Q: What does HSE06 hybrid DFT give for rhombohedral K3Ag3Bi2 intermetallic in R-3m?
A: The calculated minimum direct band gap is 1.590 eV and the harmonic mean of the directional hole effective masses is 0.554 m_e.

In experiments on unstrained SnS2 (CdI2 type (C6), P-3m1), the smallest direct gap is 2.88 eV (direct transition, optical absorption).
Q: What does HSE06 hybrid DFT give for cubic tin sulfide (SnS2) in Fd-3m (under uniaxial strain of -1.2% in the [001] direction)?
A: The calculated minimum direct band gap is 2.178 eV, the energy relative to the unstrained structure is 0.551 meV per atom and the uniaxial stress (tension positive) is -0.611 GPa.

Task: estimate the r2SCAN meta-GGA result for rhombohedral Al4C3 (under uniaxial strain of -1.5% in the [1-100] direction).
Answer: calculated minimum direct band gap 2.356 eV

As measured, Mg0.4Zn0.6O (alloy, wurtzite, P63mc) has an optical gap of 4.35 eV (film, 298 K, direct-gap plot, excitonic edge, barrier layer, optical transmittance).
Q: What does GW (G0W0 from HSE06) give for monoclinic ordered Mg0.4Zn0.6O in Cm?
A: The calculated minimum direct band gap is 4.091 eV.

Task: estimate the PBEsol+D3 result for tetragonal InGa2P2As in I-4m2 (at a pressure of 1 GPa).
Answer: calculated minimum direct band gap 0.779 eV

Q: What does WC give for rhombohedral Ba3Mg3SbAs2H3 in R3?
A: The calculated minimum direct band gap is 2.090 eV.

Q: What does BEEF-vdW give for rhombohedral Ga3Al4P6Sb in R3m (remark: doubtful: the gap is so narrow that the bands may be crossed or inverted)?
A: The calculated minimum direct band gap is 0.163 eV.

Task: estimate the HSE06 hybrid DFT result for tetragonal MgScNO in P4/mmm (at a pressure of 2.5 GPa).
Answer: calculated minimum direct band gap 1.959 eV